Computed values

Sn2ZnY in #129, +1% biaxial strain parallel to (001) by MACE-MPA-0 (machine-learned potential) -> strain energy per atom 1.631 meV atom⁻¹, mean in-plane stress σ∥ (positive = tensile) 1.088 GPa
aluminum tetraoxycarbide (Al4CO4) in #36, uniaxial [001] strain of +1.5% by r²SCAN -> strain energy per atom 1.442 meV atom⁻¹, uniaxial tensile stress (negative in compression) 2.519 GPa
ordered In0.8Ga0.2P0.4Sb0.6 in #160, +1.6% biaxial strain parallel to (0001) by PET-OMat-S (machine-learned potential) -> strain energy per atom 4.245 meV atom⁻¹, mean in-plane stress σ∥ (positive = tensile) 1.334 GPa
KBrCl2 in #166, [1-100], [0001] shear strain component = +1.5% by PET-MAD-S 1.6 (machine-learned potential) -> strain energy per atom 0.079 meV atom⁻¹, τ 0.021 GPa
ordered Cd0.25Zn0.75Te in #115, +1.6% biaxial strain parallel to (001), zero out-of-plane strain by SevenNet-0 (machine-learned potential) -> strain energy per atom 4.161 meV atom⁻¹, mean in-plane stress σ∥ (positive = tensile) 1.274 GPa
Ga2PN in #123, +2.4% biaxial strain parallel to (001) by rev-vdW-DF2 (remark: doubtful) -> strain energy per atom 11.05 meV atom⁻¹
AlLuMgO4 in #74, uniaxial [010] strain of -1% by r²SCAN -> strain energy per atom 0.752 meV atom⁻¹, uniaxial tensile stress (negative in compression) -2.097 GPa
TiIn2ZnO6 in #146, uniaxial [0001] strain of -1.5% by SevenNet-l3i5 (machine-learned potential) -> strain energy per atom 0.444 meV atom⁻¹, uniaxial tensile stress (negative in compression) -0.699 GPa
AlHfTi6 in #187, -0.5% biaxial strain parallel to (0001) by PET-OMat-S (machine-learned potential) -> strain energy per atom 0.340 meV atom⁻¹, mean in-plane stress σ∥ (positive = tensile) -0.545 GPa
ordered Cd0.75Zn0.25S0.75Te0.25 in #156, +3% biaxial strain parallel to (0001), zero out-of-plane strain by LDA -> strain energy per atom 16.92 meV atom⁻¹, mean in-plane stress σ∥ (positive = tensile) 3.388 GPa
D019 Mn3Ge, +0.8% biaxial strain parallel to (0001) by PET-OMat-S (machine-learned potential) -> strain energy per atom 0.133 meV atom⁻¹, mean in-plane stress σ∥ (positive = tensile) 0.555 GPa
silver tetrachloroaurate (AgAuCl4) in #15, -1% biaxial strain parallel to (001) by PET-OMAD-S+D3(BJ) (machine-learned potential) -> strain energy per atom 0.311 meV atom⁻¹, mean in-plane stress σ∥ (positive = tensile) -0.233 GPa
CsPbCO3F in P-6m2, +1.5% biaxial strain in the (0001) plane by r²SCAN -> strain energy per atom 2.363 meV atom⁻¹, mean in-plane stress σ∥ (positive = tensile) 1.355 GPa
wurtzite cadmium sulphide, +1.5% biaxial strain parallel to (11-20) by Stillinger-Weber (force field) -> strain energy per atom 4.583 meV atom⁻¹, mean in-plane stress σ∥ (positive = tensile) 1.913 GPa
barium aluminate (BaAl2O4) in #182, uniaxial [0001] strain of -1.5% by rigid-ion Morse (force field) -> strain energy per atom 1.771 meV atom⁻¹, uniaxial tensile stress (negative in compression) -2.550 GPa
bismuthinite (bismuth(III) sulfide) in #62, +1.5% biaxial strain parallel to (100), zero out-of-plane strain by MACE-MPA-0+D3(BJ) (machine-learned potential) -> strain energy per atom 3.710 meV atom⁻¹, mean in-plane stress σ∥ (positive = tensile) 1.566 GPa
TiMoSiGe3 in #5, -1.5% biaxial strain parallel to (010) by BEEF-vdW (remark: doubtful) -> strain energy per atom 7.244 meV atom⁻¹
NiLa2P2 in #139, -1.5% biaxial strain parallel to (100) by CHGNet 0.3.0 (machine-learned potential) -> strain energy per atom 4.187 meV atom⁻¹, mean in-plane stress σ∥ (positive = tensile) -1.738 GPa
MgBaAsBr in #129, -1% biaxial strain parallel to (110) by PET-OMAD-S (machine-learned potential) -> strain energy per atom 1.188 meV atom⁻¹, mean in-plane stress σ∥ (positive = tensile) -0.689 GPa
ordered ZnS0.5Se0.5 in #122, +1% biaxial strain parallel to (110), zero out-of-plane strain by r²SCAN -> strain energy per atom 2.189 meV atom⁻¹, mean in-plane stress σ∥ (positive = tensile) 1.625 GPa
ordered Mg0.5Zn0.5O in #187, +3% biaxial strain parallel to (10-10) by rigid-ion Morse (force field) -> strain energy per atom 8.510 meV atom⁻¹, mean in-plane stress σ∥ (positive = tensile) 3.958 GPa
Al4In2P3As3 in #156, +2% biaxial strain parallel to (0001), zero out-of-plane strain by PET-OMAD-S (machine-learned potential) -> strain energy per atom 9.339 meV atom⁻¹, mean in-plane stress σ∥ (positive = tensile) 3.060 GPa
chalcopyrite CuGaSe2 in I-42d, -0.8% uniaxial strain along [100] by CHGNet 0.3.0+D3(BJ) (machine-learned potential) -> strain energy per atom 0.063 meV atom⁻¹, uniaxial tensile stress (negative in compression) -0.116 GPa
ordered In0.5Al0.5P in #115, +1% biaxial strain parallel to (001) by WC -> strain energy per atom 1.488 meV atom⁻¹, mean in-plane stress σ∥ (positive = tensile) 1.017 GPa
ordered In0.6Al0.4As0.6Sb0.4 in #160, +3% biaxial strain parallel to (10-10) by r²SCAN+SOC -> strain energy per atom 16.70 meV atom⁻¹, mean in-plane stress σ∥ (positive = tensile) 3.006 GPa
ordered MgSe0.5Te0.5 in #156, -1.5% biaxial strain parallel to (0001) by LDA -> strain energy per atom 2.915 meV atom⁻¹, mean in-plane stress σ∥ (positive = tensile) -1.074 GPa
D019 SnNi3, uniaxial [1-100] strain of -2.4% by MACE-MPA-0 (machine-learned potential) -> strain energy per atom 4.226 meV atom⁻¹, uniaxial tensile stress (negative in compression) -4.421 GPa
barium disilicide (BaSi2) in #191, uniaxial [11-20] strain of +1% by MACE-MPA-0 (machine-learned potential) -> strain energy per atom 0.294 meV atom⁻¹, uniaxial tensile stress (negative in compression) 0.376 GPa
indium niobate (InNbO4) in #30, -2.4% biaxial strain parallel to (001) by r²SCAN+D3(BJ) -> strain energy per atom 13.10 meV atom⁻¹, mean in-plane stress σ∥ (positive = tensile) -7.223 GPa
Sn2ZrS5Se in #156, -0.8% biaxial strain parallel to (0001) by rVV10 -> strain energy per atom 1.332 meV atom⁻¹, mean in-plane stress σ∥ (positive = tensile) -1.125 GPa
In3Ga2AsSb4 in R3m, -2.25% uniaxial strain along [0001], other dimensions held by LDA -> strain energy per atom 4.788 meV atom⁻¹, uniaxial tensile stress (negative in compression) -2.309 GPa
zinc-blende GaN in F-43m, -1% biaxial strain in the (110) plane by r²SCAN -> strain energy per atom 3.210 meV atom⁻¹, mean in-plane stress σ∥ (positive = tensile) -4.395 GPa